DFT results

According to r²SCAN on HSE06 geometries, the complex formed by substitutional strontium on the hafnium site and an oxygen vacancy in HZO (Pc) (polar orthorhombic phase, Hf and Zr in alternate (001) planes, charge -1, spin 1/2, on the O site with 2 Hf and 1 Zr at a mean 2.11 Å, about C1 symmetry, nucleus: Zr with 7 O at 2.04 to 2.27 Å, 3.53 Å from the atom with the most spin) (remark: the isotropic part lacks core polarization; in a test radical the isotropic part was over 25% off the all-electron value) has an axial ⁹¹Zr hyperfine coupling b (A∥ = a + 2b) of -0.68 MHz. According to DD-PBE0 on HSE06 geometries, the complex formed by substitutional aluminum on the silicon site and an oxygen vacancy in zircon-type ZrSiO4 (charge 0, spin 1/2, about Cs symmetry, nucleus: Zr with 7 O at 2.09 to 2.23 Å, 3.07 Å from the atom with the most spin) (remark: the isotropic part lacks core polarization) has an axial ⁹¹Zr hyperfine coupling b (A∥ = a + 2b) of -6.08 MHz. At the r²SCAN on HSE06 geometries level, the complex formed by substitutional lanthanum on the zirconium site and substitutional niobium on the zirconium site in monoclinic zirconia (charge -1, spin 1/2, about C1 symmetry, nucleus: Zr with 7 O at 2.06 to 2.27 Å, 3.4 Å from the atom with the most spin) (remark: hardly checked against measurements for such a metal; the isotropic part lacks core polarization; in a test radical the isotropic part was over 25% off the all-electron value) shows an axial ⁹¹Zr hyperfine coupling b (A∥ = a + 2b) of -0.44 MHz. According to r²SCAN on HSE06 geometries, B on Al's site next to Zr on Al's site in wurtzite AlN (P63mc) (charge -1, spin 1, about Cs symmetry, nucleus: Zr with 5 N at 2.13 to 2.60 Å, part of the defect and with the most spin) (remark: hardly checked against measurements for such a metal; sensitive to the k-mesh; the orbital term is left out, and may be large; the isotropic part lacks core polarization; in a test radical the isotropic part was over 25% off the all-electron value) has an axial ⁹¹Zr hyperfine coupling b (A∥ = a + 2b) of 6.28 MHz. According to HSE06, the complex formed by substitutional aluminum on the silicon site and substitutional zirconium on the silicon site in quartz (silica) (P3221) (charge 0, spin 1/2, about C1 symmetry, nucleus: Zr with 4 O at 1.90 to 2.03 Å, part of the defect, 2.03 Å from the atom with the most spin) (remark: HSE06, which gave the structure, may spread the hole too far; the isotropic part lacks core polarization) has an axial ⁹¹Zr hyperfine coupling b (A∥ = a + 2b) of -5.89 MHz.